PtTaF6 (C2/m) by r2SCAN+rVV10 => distance from platinum to the closest atom in its first coordination shell 2.173 Å, maximum first-shell Pt–neighbour separation r_max 2.173 Å
IrPt2PdSi4 (Pm) by r²SCAN => distance from platinum to the closest atom in its first coordination shell 2.415 Å, maximum first-shell Pt–neighbour separation r_max 2.960 Å
C2I4O2Pt2 (C2/c) by r2SCAN+D3(BJ) => distance from platinum to the closest atom in its first coordination shell 1.845 Å, maximum first-shell Pt–neighbour separation r_max 1.845 Å
SnPt₃S₈ (C2/m, no. 12) by r2SCAN+rVV10 => distance from platinum to the closest atom in its first coordination shell 2.391 Å, maximum first-shell Pt–neighbour separation r_max 2.400 Å
MnPd₄Pt (C2/m, no. 12) by PBEsol => distance from platinum to the closest atom in its first coordination shell 2.729 Å, maximum first-shell Pt–neighbour separation r_max 2.742 Å
Pt2Ni3Al5 (P2/m) by r²SCAN => distance from platinum to the closest atom in its first coordination shell 2.582 Å, maximum first-shell Pt–neighbour separation r_max 2.997 Å
Pt₂CuAl (P2/m, no. 10) by r²SCAN => distance from platinum to the closest atom in its first coordination shell 2.613 Å, maximum first-shell Pt–neighbour separation r_max 2.863 Å
PtIrGeSi (Pm, no. 6) by r²SCAN => distance from platinum to the closest atom in its first coordination shell 2.427 Å, maximum first-shell Pt–neighbour separation r_max 3.041 Å
ZrPt2Se6 (C2/m) by HSE06+D3 => distance from platinum to the closest atom in its first coordination shell 2.465 Å, maximum first-shell Pt–neighbour separation r_max 2.567 Å
PtNi₃Ge₄ (Pm, no. 6) by r²SCAN => distance from platinum to the closest atom in its first coordination shell 2.432 Å, maximum first-shell Pt–neighbour separation r_max 2.898 Å
AgPtCu₂ (P2/c, no. 13) by r²SCAN => distance from platinum to the closest atom in its first coordination shell 2.627 Å, maximum first-shell Pt–neighbour separation r_max 2.794 Å